Computed values

* intermetallic Ni4PdAl5 [P4/mmm]: r2SCAN meta-GGA nearest-neighbour bond length d(Ni–Al) 2.48 Å, nearest-neighbour bond length d(Pd–Al) 2.64 Å
* intermetallic CaRhSn3 [I4mm]: r2SCAN meta-GGA nearest-neighbour bond length d(Rh–Sn) 2.52 Å, nearest-neighbour bond length d(Ca–Sn) 3.45 Å
* cesium plutonium fluoride CsPuF3 [C2/m]: r2SCAN meta-GGA nearest-neighbour bond length d(Pu–F) 2.32 Å, nearest-neighbour bond length d(Cs–F) 2.94 Å
* intermetallic Mg12In6Ga [R-3]: r2SCAN meta-GGA nearest-neighbour bond length d(Mg–Ga) 2.96 Å, nearest-neighbour bond length d(Mg–In) 2.97 Å